initially clean RuAl(110) after adsorption of 1.0 S atoms per nm², A = 1.00 nm² per surface cell / r2SCAN+rVV10 (remark: r2SCAN+rVV10's magnetism here may be an artefact) / mean Bader charge before the modification (surface Ru bonded to 1 S of the added atoms) -1.83 e / mean Bader charge after the modification (surface Ru bonded to 1 S of the added atoms) -1.40 e / mean length of the intact back bonds to Al before the modification (surface Ru bonded to 1 S of the added atoms) 2.577 Å / mean length of the intact back bonds to Al after the modification (surface Ru bonded to 1 S of the added atoms) 2.625 Å
low-density a-InGaZnO₄ model with ρ = 5.53 g·cm⁻³, O atom (neighbours In at 2.08 Å (which has 5 O), In at 2.12 Å (5 O), In at 2.33 Å (6 O), In at 2.34 Å (6 O)), non-defective cell, melt-quench realization 1, spectrum broadened by 1 eV, photon energies calibrated using the experimental ZnO peak / r2SCAN with a full core hole (remark: such values missed their lab check; a learned potential made the glass) / onset of the O K-edge absorption (where the cross-section reaches 0.25 Mb) 531.42 eV / centroid of the O K-edge absorption (over 528 to 548 eV) 538.44 eV / peak energy of the O K-edge absorption (1st of 2 peaks) 533.0 eV / peak energy of the O K-edge absorption (2nd of 2 peaks) 538.2 eV
neutral As atom interacting with a neutral I atom in vacuum, lowest electronic state found, head-on collision, vs. center-of-mass energy / scalar-relativistic r2SCAN (remark: not checked against measurements) / distance of closest approach (at 1000 eV) 0.669 Å / distance of closest approach (at 3000 eV) 0.4719 Å
calcium-doped Hf₀.₅Zr₀.₅O₂ in the polar Pca2_1 phase, Ca on 3.12% of cation sites with compensating V_O on 1.56% of O sites, coherently strained (111) film, -2% biaxial, disorder represented by one Zr₁₆Hf₁₅CaO₆₃ quasirandom cell, single ferroelectric domain, 1-axis long, 3-axis parallel to the fluorite-referenced polarization / r2SCAN+rVV10 / clamped-ion piezoelectric constant e33 0.60 C/m² / internal-strain part of the piezoelectric constant e33 -2.49 C/m² / clamped-ion elastic constant C33 452 GPa